Simulation summary

Formula  Symmetry  Case  Method  Remark  Result
HfO2  Pca21  Zr on Hf's site next to interstitial O, charge -1, spin 1/2, about C1 symmetry, nucleus: O with 3 Hf at 2.03 to 2.18 Å, 2.37 Å from the atom with the most spin  DD-PBE0 on HSE06 geometries  this charge is never the stable one; the electron may be partly the host's own  ¹⁷O isotropic hyperfine coupling constant -3.91 MHz; ¹⁷O anisotropic hfi parameter (A∥ − a)/2 -3.22 MHz; nuclear quadrupole coupling constant of ¹⁷O 1.14 MHz; site spin magnetisation (Voronoi-cell integration) 0.017 electrons
theta-aluminum(III) oxide  C2/m  vacancy–Mg defect pair (Va_O–Mg_Al), charge 0, spin 1/2, on the O site with 3 Al at a mean 1.83 Å and the Al site with 6 O at a mean 1.93 Å, about C1 symmetry, nucleus: O with 3 Al at 1.74 to 1.89 Å, 1.74 Å from the atom with the most spin, the lower in isotropic coupling's size of 2 such  r2SCAN on HSE06 geometries  this charge is never the stable one; in a test radical the isotropic part was over 25% off the all-electron value  ¹⁷O isotropic hyperfine coupling constant -32.4 MHz; ¹⁷O anisotropic hfi parameter (A∥ − a)/2 -6.44 MHz
monoclinic zirconium(IV) oxide  P21/c  N–Ge defect pair (N_O–Ge_Zr), charge 0, spin 1/2, on the O site with 3 Zr at a mean 2.09 Å, about C1 symmetry, nucleus: O with 3 Zr at 2.03 to 2.17 Å, 3.01 Å from the atom with the most spin  HSE06 hybrid DFT  this charge is never the stable one  ¹⁷O isotropic hyperfine coupling constant -4.34 MHz; ¹⁷O anisotropic hfi parameter (A∥ − a)/2 -3.05 MHz; nuclear quadrupole coupling constant of ¹⁷O -0.68 MHz; asymmetry parameter of the electric-field-gradient (EFG) tensor 0.60; site spin magnetisation (Voronoi-cell integration) 0.018 electrons; s-projected spin magnetization within the atom's PAW sphere 0.001 electrons